Si dangling bond backed by N_2O, with added Cl, in the interface region of Si₂N₂O on a Si(001) substrate, a-Si₂N₂O side of interface 1, d = 3.5 Å by r2SCAN (remark: one site in one model; the site was built around H, so may be tight; a lower structure may be missing; not checked against measurements) → passivation reaction energy (negative if exothermic) exchanging atoms with Cl2 molecules (Fermi level at mid-gap of Si) -2.38 eV, passivation reaction energy (negative if exothermic) from HCl, releasing 1/2 H2 (Fermi level at mid-gap of Si) -1.41 eV
polar orthorhombic (Pca21) Hf0.75Zr0.25O2 with Ge on 6.25% of the cation sites, stress-free, one quasi-random Hf23Zr7Ge2O64 cell by r2SCAN (remark: not checked against measurements) → mean optical permittivity 4.73
amorphous In-Ga-Zn oxide (In:Ga:Zn = 3:1:1), O atom (bonded to 3 In and 1 Zn; to 3 In without the defect; 3.66 Å from the defect) at interstitial H (charge -1; as H on metal; nearest metals In at 1.9 Å, In at 2.0 Å, Zn at 2.7 Å, Ga at 2.9 Å and In at 3.4 Å) by r2SCAN (remark: not checked against measurements; a learned potential made the glass; usually not the lowest form at this charge; without the cell's charged background, about 0.2 eV higher per unit of positive charge; with the core hole its sign may differ) → initial-state O 1s binding-energy shift (relative to its element's mean in the defect-free film) -0.66 eV, initial-state O 1s binding-energy shift (relative to the same atom without the defect) -0.01 eV
interstitial O near the interface of SiO2 on the polar faces of 4H-SiC, 3.9 Å into the amorphous SiO2 from interface 2, the C face, (000-1), of 4H-SiC against SiO2, bonded to 2 Si at charge 0, bonded to 2 Si at charge -2, Fermi level at the VBM of 4H-SiC, against O2 molecules by HSE06 (remark: one site in one model; includes a wider rearrangement of the stack; its rebonding leaves an atom further out short of a bond; the defect moves or rebonds away from this site; not converged with the cell's size; its depth differs with its charge; not checked against measurements) → formation energy (charge -2) 2.57 eV
amorphous In-Ga-Zn oxide (In:Ga:Zn = 1:4:1), O atom (of a hydroxyl; neighbours Ga at 1.97 Å (which has 5 O), In at 2.15 Å (6 O), Zn at 2.21 Å (5 O); H at 0.997 Å; 1.0 Å from the defect) at interstitial H (charge +1; as a hydroxyl; nearest metals Zn at 2.5 Å, Ga at 2.6 Å, In at 2.6 Å, Ga at 2.8 Å and Ga at 2.8 Å) by r2SCAN (remark: such values missed their lab check; a learned potential made the glass; includes a lasting rearrangement of the glass) → quadrupole coupling C_Q of ¹⁷O -4.91 MHz, field-gradient asymmetry η 0.84
Al(CH3)3 adsorbed on Mo(321) precovered with 6.3 Br per nm², 1.11 nm² cell by RPBE//rev-vdW-DF2 (remark: the same calculation in rev-vdW-DF2 missed its lab check on clean surfaces; an adsorbed state may be short-lived) → adsorption energy (negative if bound) 1.34 eV, change in adsorption energy from the clean surface (positive if weaker) 2.63 eV
(Ba,Ta)-codoped Hf₀.₅Zr₀.₅O₂ in the non-polar Pbcn phase, with Ba on 3.12% and Ta on 6.25% of cation sites, stress-free, Zr₁₅Hf₁₄Ta₂BaO₆₄ SQS supercell, one configuration by r2SCAN (remark: not checked against measurements) → energy relative to the polar Pca21 phase 27.4 meV per formula unit
amorphous In-Ga-Zn oxide (In:Ga:Zn = 3:2:1), In atom (bonded to 6 O at 2.10 to 2.34 Å), defect-free, quenched sample 8 by r2SCAN with semicore states (remark: such values missed their lab check, which had only other elements; a learned potential made the glass) → quadrupole coupling C_Q of ¹¹⁵In 195 MHz
zinc blende SiGe, B–vacancy defect pair (B(Ge)–v(Ge)), ordered compound, not a random alloy, M_tot(q = -1) = 0 μB, M_tot(q = -2) = 1 μB, q = -1 in a local, not global, energy minimum by DD-r2SCAN (remark: the same atoms are lower as another defect; the spin is unsure; the pair isn't bound at some charges) → mass-weighted displacement ΔQ between the charge states (-1/-2) 1.65 amu^½ Å, largest displacement of an atom between the charge states (-1/-2) 0.26 Å
initially bare Ir(111), after adsorbing 23.6 O per nm², 0.76 nm² cell by RPBE//r2SCAN+rVV10 (remark: a rebuilt layer, which a real surface needn't reach; r2SCAN+rVV10 missed its lab check on level shifts; r2SCAN+rVV10's magnetism here may be an artefact) → work function 5.49 eV, change in work function from the unmodified surface 0.13 eV
gaseous AlH2(PH3), name: dihydrido(phosphine)aluminium by G0W0@ωB97X-D3(BJ)//ωB97X-D3(BJ) (remark: not checked against measurements) → binding energy of occupied level 1 (counted from the highest, with levels of like energy grouped) 6.8 eV, binding energy of occupied level 2 (counted from the highest, with levels of like energy grouped) 10.4 eV, binding energy of occupied level 3 (counted from the highest, with levels of like energy grouped) 10.7 eV, binding energy of occupied level 4 (counted from the highest, with levels of like energy grouped) 11.2 eV, binding energy of occupied level 5 (counted from the highest, with levels of like energy grouped) 14.0 eV, binding energy of occupied level 6 (counted from the highest, with levels of like energy grouped) 14.5 eV
amorphous InGaZnO4 (cooled at 3 K/ps), O atom (neighbours Ga at 1.79 Å (which has 4 O), In at 2.08 Å (6 O), In at 2.19 Å (6 O)), defect-free, quenched sample 7, 1 eV broadening, energy scale calibrated to ZnO's measured peak by r2SCAN with half a core hole (remark: such values missed their lab check; a learned potential made the glass) → onset of the O K-edge absorption (where the cross-section reaches 0.25 Mb) 531.89 eV, centroid of the O K-edge absorption (over 528 to 548 eV) 539.04 eV, peak energy of the O K-edge absorption (1st of 4 peaks) 533.5 eV, peak energy of the O K-edge absorption (2nd of 4 peaks) 535.5 eV, peak energy of the O K-edge absorption (3rd of 4 peaks) 537.6 eV, peak energy of the O K-edge absorption (4th of 4 peaks) 539.6 eV